We ran r2SCAN on a (111)-oriented LiRhGa2 surface [Fm-3m] (a half-occupied layer of Li termination above Ga) and found that its γ_surf is 0.96 J/m².

When a (111)-oriented cubic Si3N4 surface (a half-occupied layer of Si termination above Si and 4 N) is calculated with r2SCAN, the γ_surf is 3.89 J/m². In experiments on Si3N4 (phase not stated), the mean surface energy is 1.8 J/m² (powder, clean, not oxidised).

When a (101)-oriented LaSb2 surface [Cmce] (La termination above Sb) is calculated with r2SCAN+rVV10, the γ_surf is 0.79 J/m².

We ran r2SCAN+U on a (010)-oriented K2Fe(SO4)2·6H2O Tutton salt surface (O termination above H) and found that its γ_surf is 0.33 J/m².

We ran r2SCAN on a (110)-oriented CaSnF6 surface [Fm-3m] (2 F termination above CaSnF2) and found that its γ_surf is 0.63 J/m².

When a (0001)-oriented TaNS surface [R-3m] (S termination above Ta) is calculated with r2SCAN+rVV10, the γ_surf is 0.17 J/m².

When the (001) surface of MgSnP2 [I-42d] (ending in half a plane of P over MgSn) is calculated with r2SCAN, the γ_surf is 0.86 J/m².

We ran r2SCAN on a (10-11)-oriented gamma-Ca3(PO4)2 surface (a half-occupied layer of Ca termination above Ca and O) and found that its γ_surf is 0.85 J/m².